Simulation summary

[PBEsol] Ge3Si3N8 (P-6), neutral silicon vacancy (V_Si), supercell size: 28 atoms: mean outward shift of the defect site's first shell of neighbours = 0.095 Å, largest shift of a host atom = 0.198 Å
[PBE+D3(BJ)] BiSb3S3Te3 (Cm): volume = 27.8 Å³/atom